Computed values

Within r2SCAN+rVV10, Cu2BeSiTe4 (space group I-42m) is found to have an in-plane electron effective mass m*ab of 0.24 m0 and an effective electron mass in the c direction of 0.43 m0.
monoclinic TlIrBr₆ (space group C2/m) was studied in r2SCAN+rVV10, where its me* at 11° from c equals 1.1 m0, its electron effective mass me* along the b direction equals 1.9 m0 and its me* at 11° from the (100) plane normal equals 9.6 m0.
monoclinic Na₂PaPo₃ (space group C2/m) was studied in r2SCAN+rVV10, where its effective electron mass along a* equals 12 m0, its effective electron mass in the c direction equals 15 m0 and its electron effective mass me* along the b direction equals 18 m0.
Within r2SCAN+rVV10, C8H8Br2F2 (space group P21/c) is found to have an electron effective mass me* at 4° from a of 1.7 m0, an electron effective mass me* along the b direction of 2.1 m0 and a me* (4° from c*) of 14 m0.
Within r2SCAN+rVV10, orthorhombic Rb₃InI₄ (space group Cmmm) is found to have an effective electron mass in the c direction of 0.33 m0, an effective mass of electrons along the crystallographic a axis of 0.74 m0 and an electron effective mass me* along the b direction of 1.8 m0.
Within r2SCAN+rVV10, C6H16Cu2N2O12 (space group P-1) is found to have an electron effective mass along [10−1] of 15 m0.
Li2Cu2TeO6 (space group C2/m) was studied in r²SCAN, where its electron effective mass me* along the b direction equals 10 m0 and its electron effective mass me* at 2° from a equals 21 m0.
Within r²SCAN, orthorhombic CsNpSbO₆ (space group Imma) is found to have an electron effective mass me* along the b direction of 0.98 m0, an effective mass of electrons along the crystallographic a axis of 1.0 m0 and an effective electron mass in the c direction of 1.1 m0.